Relaxed structures from a DFT study of the reaction Si2H6(g) → SiH3* + SiH3* (dissociative adsorption; SiH3 goes to the Ge atom and SiH3 to the Ga atom) at the two atoms of one dimer (bare Ge and bare Ga) on otherwise H-covered Ge(001)-2×1

They can include metastable forms and reference structures, such as a clean host or a free molecule. Learned potentials proposed many of the starting structures, and made any amorphous part.

A slab (GaGe111H52Si2, net moment 1 μB), relaxed in r2SCAN+rVV10 with the first 64 atoms held:
166
Lattice="16.001 0 0 0 16.001 0 0 0 27.5" pbc="T T F"
H 2 0.829 6
H 6 0.829 6
H 10.001 0.829 6
H 14.001 0.829 6
H 2 3.171 6
H 6 3.171 6
H 10.001 3.171 6
H 14.001 3.171 6
H 2 4.829 6
H 6 4.829 6
H 10.001 4.829 6
H 14.001 4.829 6
H 2 7.171 6
H 6 7.171 6
H 10.001 7.171 6
H 14.001 7.171 6
H 2 8.83 6
H 6 8.83 6
H 10.001 8.83 6
H 14.001 8.83 6
H 2 11.172 6
H 6 11.172 6
H 10.001 11.172 6
H 14.001 11.172 6
H 2 12.83 6
H 6 12.83 6
H 10.001 12.83 6
H 14.001 12.83 6
H 2 15.172 6
H 6 15.172 6
H 10.001 15.172 6
H 14.001 15.172 6
Ge 2 2 7
Ge 6 2 7
Ge 10.001 2 7
Ge 14.001 2 7
Ge 2 6 7
Ge 6 6 7
Ge 10.001 6 7
Ge 14.001 6 7
Ge 2 10.001 7
Ge 6 10.001 7
Ge 10.001 10.001 7
Ge 14.001 10.001 7
Ge 2 14.001 7
Ge 6 14.001 7
Ge 10.001 14.001 7
Ge 14.001 14.001 7
Ge 0 2 8.414
Ge 4 2 8.414
Ge 8.001 2 8.414
Ge 12.001 2 8.414
Ge 0 6 8.414
Ge 4 6 8.414
Ge 8.001 6 8.414
Ge 12.001 6 8.414
Ge 0 10.001 8.414
Ge 4 10.001 8.414
Ge 8.001 10.001 8.414
Ge 12.001 10.001 8.414
Ge 0 14.001 8.414
Ge 4 14.001 8.414
Ge 8.001 14.001 8.414
Ge 12.001 14.001 8.414
Ge 4.028 -0.001 9.82
Ge 7.965 0 9.818
Ge 12.033 -0.001 9.82
Ge 15.969 0 9.821
Ge 4.03 3.999 9.82
Ge 7.972 4.003 9.825
Ge 12.028 4.002 9.825
Ge 15.972 3.998 9.817
Ge 4.033 8 9.822
Ge 7.973 8 9.832
Ge 12.029 8 9.829
Ge 15.963 8 9.827
Ge 4.03 12.002 9.819
Ge 7.97 11.999 9.823
Ge 12.029 12 9.824
Ge 15.973 12.004 9.816
Ge 1.998 0 11.148
Ge 9.998 -0.001 11.137
Ge 2 3.999 11.146
Ge 1.999 8 11.146
Ge 2 12.001 11.146
Ge 9.999 4.011 11.162
Ge 10.002 8 11.175
Ge 9.996 11.993 11.158
Ge 14.001 0.001 11.318
Ge 5.998 3.999 11.315
Ge 14.006 3.994 11.31
Ge 5.999 8 11.325
Ge 13.994 7.999 11.333
Ge 5.997 12.002 11.314
Ge 14.008 12.008 11.307
Ge 5.995 15.999 11.315
Ge 1.997 2 12.51
Ge 9.999 1.995 12.5
Ge 2 5.999 12.508
Ge 2.001 10.001 12.508
Ge 1.998 14 12.51
Ge 9.995 14.004 12.503
Ge 10.019 6.008 12.56
Ge 10.022 9.996 12.55
Ge 5.994 1.997 12.772
Ge 13.999 2 12.781
Ge 5.997 5.993 12.78
Ge 14.001 5.98 12.779
Ge 5.997 10.008 12.779
Ge 14.005 10.022 12.772
Ge 5.996 14.001 12.777
Ge 14 14.002 12.777
Ge 0.116 2 14.071
Ge 3.881 1.999 14.068
Ge 8.113 1.991 14.05
Ge 11.876 1.984 14.065
Ge 11.931 5.946 14.128
Ge 0.118 5.996 14.063
Ge 3.88 5.998 14.066
Ge 8.088 6.019 14.106
Ge 0.118 10.005 14.062
Ge 3.881 10.002 14.067
Ge 8.092 9.983 14.096
Ge 11.934 10.053 14.112
Ge 0.116 14.001 14.07
Ge 3.88 14 14.068
Ge 8.114 14.002 14.064
Ge 11.878 14.016 14.058
Ga 11.159 8.005 15.127
Ge 0.751 0 15.33
Ge 3.247 -0.001 15.329
Ge 8.746 0 15.325
Ge 0.754 4 15.329
Ge 3.248 3.999 15.329
Ge 8.728 3.985 15.319
Ge 11.225 3.956 15.342
Ge 0.748 8.001 15.32
Ge 3.246 8 15.325
Ge 0.752 12 15.329
Ge 3.247 12.001 15.33
Ge 8.743 12.002 15.327
Ge 11.239 12.041 15.331
Ge 11.24 15.999 15.326
Ge 8.674 8.006 15.421
H 0.217 -0.001 16.773
H 3.782 0 16.771
H 8.207 0.006 16.766
H 8.184 3.932 16.758
H 11.753 3.94 16.789
H 0.216 4.002 16.772
H 3.785 4 16.772
H 0.213 8.001 16.764
H 3.776 8 16.77
H 0.214 11.997 16.771
H 3.783 12.002 16.772
H 8.22 12.022 16.775
H 11.775 12.064 16.774
H 11.779 15.997 16.767
H 11.907 7.979 16.96
H 9.567 5.765 17.807
H 10.588 9.771 17.896
Si 11.182 8.452 18.218
Si 9.627 6.818 18.849
H 8.289 7.428 19.035
H 12.286 8.633 19.196
H 10.066 6.204 20.129

A slab (GaGe111H52Si2, net moment 1 μB), relaxed in r2SCAN+rVV10 with the first 64 atoms held:
166
Lattice="16.001 0 0 0 16.001 0 0 0 27.5" pbc="T T F"
H 2 0.829 6
H 6 0.829 6
H 10.001 0.829 6
H 14.001 0.829 6
H 2 3.171 6
H 6 3.171 6
H 10.001 3.171 6
H 14.001 3.171 6
H 2 4.829 6
H 6 4.829 6
H 10.001 4.829 6
H 14.001 4.829 6
H 2 7.171 6
H 6 7.171 6
H 10.001 7.171 6
H 14.001 7.171 6
H 2 8.83 6
H 6 8.83 6
H 10.001 8.83 6
H 14.001 8.83 6
H 2 11.172 6
H 6 11.172 6
H 10.001 11.172 6
H 14.001 11.172 6
H 2 12.83 6
H 6 12.83 6
H 10.001 12.83 6
H 14.001 12.83 6
H 2 15.172 6
H 6 15.172 6
H 10.001 15.172 6
H 14.001 15.172 6
Ge 2 2 7
Ge 6 2 7
Ge 10.001 2 7
Ge 14.001 2 7
Ge 2 6 7
Ge 6 6 7
Ge 10.001 6 7
Ge 14.001 6 7
Ge 2 10.001 7
Ge 6 10.001 7
Ge 10.001 10.001 7
Ge 14.001 10.001 7
Ge 2 14.001 7
Ge 6 14.001 7
Ge 10.001 14.001 7
Ge 14.001 14.001 7
Ge 0 2 8.414
Ge 4 2 8.414
Ge 8.001 2 8.414
Ge 12.001 2 8.414
Ge 0 6 8.414
Ge 4 6 8.414
Ge 8.001 6 8.414
Ge 12.001 6 8.414
Ge 0 10.001 8.414
Ge 4 10.001 8.414
Ge 8.001 10.001 8.414
Ge 12.001 10.001 8.414
Ge 0 14.001 8.414
Ge 4 14.001 8.414
Ge 8.001 14.001 8.414
Ge 12.001 14.001 8.414
Ge 4.029 0 9.82
Ge 7.966 0 9.819
Ge 12.033 0 9.821
Ge 15.969 0 9.821
Ge 4.031 3.999 9.819
Ge 7.973 4.002 9.825
Ge 12.03 4.002 9.825
Ge 15.973 3.997 9.817
Ge 4.034 8 9.822
Ge 7.974 8 9.832
Ge 12.029 8 9.829
Ge 15.964 8 9.826
Ge 4.031 12.002 9.819
Ge 7.971 12 9.823
Ge 12.03 12 9.824
Ge 15.974 12.004 9.816
Ge 1.999 0 11.148
Ge 9.998 0 11.14
Ge 2.001 3.999 11.146
Ge 2 8 11.145
Ge 2.001 12.002 11.145
Ge 10 4.011 11.163
Ge 10.004 8 11.174
Ge 9.998 11.994 11.158
Ge 5.997 -0.001 11.315
Ge 14.001 0.001 11.319
Ge 5.998 3.998 11.314
Ge 14.008 3.993 11.309
Ge 6 8 11.324
Ge 13.995 8 11.331
Ge 5.998 12.002 11.314
Ge 14.009 12.009 11.307
Ge 1.999 2 12.51
Ge 9.999 1.997 12.503
Ge 2.001 6 12.507
Ge 2.002 10.001 12.507
Ge 10.017 9.996 12.55
Ge 1.999 14 12.51
Ge 9.997 14.004 12.505
Ge 10.017 6.009 12.559
Ge 5.996 1.998 12.774
Ge 14 2 12.781
Ge 5.998 5.993 12.779
Ge 14.004 5.979 12.775
Ge 5.998 10.008 12.778
Ge 14.006 10.022 12.77
Ge 5.998 14.001 12.777
Ge 14.001 14.002 12.779
Ge 0.117 2 14.07
Ge 3.882 2 14.068
Ge 8.114 1.993 14.056
Ge 11.878 1.985 14.066
Ge 11.934 5.948 14.121
Ge 0.119 5.996 14.062
Ge 3.882 5.999 14.065
Ge 8.089 6.018 14.102
Ge 0.118 10.005 14.061
Ge 3.882 10.002 14.065
Ge 8.093 9.981 14.096
Ge 11.932 10.054 14.106
Ge 0.117 14.001 14.07
Ge 3.881 14 14.068
Ge 8.115 14.002 14.065
Ge 11.879 14.015 14.062
Ga 11.161 8.005 15.121
Ge 0.752 0 15.33
Ge 3.248 0 15.329
Ge 8.747 -0.001 15.327
Ge 11.241 -0.001 15.328
Ge 0.754 4.001 15.329
Ge 3.249 4 15.329
Ge 8.732 3.99 15.321
Ge 11.229 3.961 15.339
Ge 0.749 8.001 15.318
Ge 3.246 8.001 15.324
Ge 0.753 12 15.328
Ge 3.248 12 15.329
Ge 8.742 12.001 15.326
Ge 11.238 12.038 15.332
Ge 8.677 8.001 15.422
H 0.218 -0.001 16.773
H 3.783 0 16.772
H 8.209 0.003 16.769
H 11.78 -0.001 16.77
H 8.195 3.947 16.763
H 0.217 4.003 16.771
H 3.785 4.001 16.771
H 11.757 3.951 16.787
H 0.212 8 16.762
H 3.775 8.001 16.769
H 0.216 11.997 16.771
H 3.784 12.001 16.772
H 8.218 12.022 16.773
H 11.773 12.051 16.777
H 11.994 7.992 16.918
H 9.334 5.929 17.997
H 10.487 9.551 17.993
Si 11.344 8.37 18.246
Si 10.204 6.497 19.053
H 12.493 8.758 19.104
H 11.201 5.485 19.482
H 9.38 6.899 20.22
